DFT results

[DFT-PBE] barium indium niobate (space group P4/mmm), under biaxial strain of +0.5% in the (001) plane: ε⊥ (normal to the (001) plane) = -0.364 %
[DFT (LDA)] Ni3Cu3Sn2 (space group Pmm2), +2.4% biaxial strain in the (001) plane: ε⊥ (normal to the (001) plane) = -2.812 %
[DFT-PBEsol] tetragonal strontium titanium trioxide, under biaxial strain of -0.75% in the (001) plane: ε⊥ (normal to the (001) plane) = 0.541 %
[DFT-PBE] SrFeNO2 (space group P4/mmm), under biaxial strain of -2% in the (001) plane: ε⊥ (normal to the (001) plane) = 1.154 %
[DFT-PBEsol] Ti3Ta2Ru4Cu (space group P4mm), +0.8% biaxial strain in the (001) plane: ε⊥ (normal to the (001) plane) = -0.745 %
[DFT-PBE] Ba-Ru-Mn-Bi compound Ba2RuMnBi4 (space group I-4m2), under biaxial strain of +1% in the (001) plane (remark: doubtful): ε⊥ (normal to the (001) plane) = -1.146 %
[DFT-PBE] LaMn2Ge2 (lanthanum manganese germanide) (space group I4/mmm), under biaxial strain of -1.5% in the (001) plane: ε⊥ (normal to the (001) plane) = 1.734 %
[DFT-PBEsol] HfZrO4 (space group P-4m2), +1% biaxial strain in the (001) plane: ε⊥ (normal to the (001) plane) = -0.393 %
[DFT-PBEsol] Na3Ag3O2I2 (space group P-4m2), under biaxial strain of -2% in the (001) plane: ε⊥ (normal to the (001) plane) = 2.273 %
[DFT-PBEsol] umangite (Cu3Se2), under biaxial strain of +0.75% in the (001) plane: ε⊥ (normal to the (001) plane) = -0.933 %
[DFT-PBEsol] CsFe2SiAs (space group I4mm), under biaxial strain of +0.5% in the (001) plane: ε⊥ (normal to the (001) plane) = -0.569 %
[DFT (LDA)] ordered InP0.5As0.5 (space group P-4m2), under biaxial strain of +2% in the (001) plane: ε⊥ (normal to the (001) plane) = -2.250 %
[DFT-PBEsol] tetragonal caesium superoxide, under biaxial strain of -2.4% in the (001) plane: ε⊥ (normal to the (001) plane) = 0.428 %
[DFT-PBE] ordered Mg0.5Zn0.5F2 (space group P-421m), under biaxial strain of +3% in the (001) plane: ε⊥ (normal to the (001) plane) = -2.086 %
[DFT-PBEsol] rutile magnesium difluoride (space group P42/mnm), under biaxial strain of -2.4% in the (001) plane: ε⊥ (normal to the (001) plane) = 1.675 %
[DFT-PBE] Ba2TiNbO6 (barium titanium niobium oxide) (space group P4/mmm), under biaxial strain of +2% in the (001) plane: ε⊥ (normal to the (001) plane) = -1.208 %